First-principles data

CuAu-I ordered InGaAs2 (space group P-4m2, tetragonal), As on the In site, ordered alloy, lowest-energy configuration for each charge state
functional: HSE
remark: not checked against measurements
lowest principal value of the elastic dipole tensor for q = +2, E_F = E_VBM (positive = expansive): -5.5 eV
elastic dipole tensor, middle principal component, q = +2, E_F at VBM, positive if the defect expands the lattice: 1.2 eV
maximum eigenvalue of the elastic dipole tensor P_ij for q = +2 and E_F = E_VBM (positive = expansive): 1.2 eV

hydrogen–silver neutral-atom pair in isolation, zero of energy at infinitely separated atoms, lowest electronic state obtained
functional: scalar-relativistic PBE0
remark: not checked against measurements
V(r = 0.6 Å): 56.54 eV
V(r = 0.7 Å): 31.15 eV
V(r = 0.8 Å): 17.26 eV
V(r = 0.9 Å): 9.261 eV
V(r = 1 Å): 4.481 eV
V(r = 1.1 Å): 1.567 eV